First-principles data

Zr3NbC2N2 in R-3m, Ta substituting for Nb, 1 in 4 by hybrid DFT (HSE06) (remark: doubtful: it includes the strain energy of another functional's geometry) => ΔE_sub -0.19 eV
Hf5In (10-10) in P-62m, hexagonal, 9.4 Å slab by DFT (PBEsol) => density of states within about 0.2 eV of the Fermi energy 1.258 states/eV per atom
CsRbTl2I4 in P2/m by DFT (r2SCAN) => a-axis length 8.975 Å, unit cell dimension b 5.173 Å, c-axis lattice parameter 8.983 Å
rhombohedral double perovskite Ba2BiTaO6, Sb dopant on a Bi site, sublattice concentration 1/4 by vdW-DF-cx (remark: doubtful: it includes the strain energy of another functional's geometry) => ΔE_sub 0.40 eV